DD-r2SCAN run on c-Si, Fe_i center, net spin 3 μB at charge +1 and 2 μB at charge 0 (remark: this level is far from its measurements) finished: generalised configuration coordinate offset ΔQ between the +1 and 0 charge states = 1.11 amu^½ Å, ΔR_max between charge states +1 and 0 = 0.10 Å
hybrid DFT (HSE06) run on m-HfO2, Os_Hf center, net spin 1 μB at charge -1 and 0 μB at charge -2 finished: generalised configuration coordinate offset ΔQ between the -1 and -2 charge states = 3.97 amu^½ Å, ΔR_max between charge states -1 and -2 = 0.20 Å
HISS run on beta-Si3N4 (space group P63/m), Sb on N's site, on the N site with 3 Si neighbours at a mean 1.74 Å, net spin 0 μB at charge +4 and 1 μB at charge +3 (remark: it has rearranged away from the named sites; an unsure charge correction) finished: generalised configuration coordinate offset ΔQ between the +4 and +3 charge states = 2.54 amu^½ Å, ΔR_max between charge states +4 and +3 = 0.20 Å
hybrid DFT (HSE06) run on quartz (O2Si) (space group P3221, No. 154), Zn_Si center, net spin 1 μB at charge -1 and 0 μB at charge -2 finished: generalised configuration coordinate offset ΔQ between the -1 and -2 charge states = 2.45 amu^½ Å, ΔR_max between charge states -1 and -2 = 0.23 Å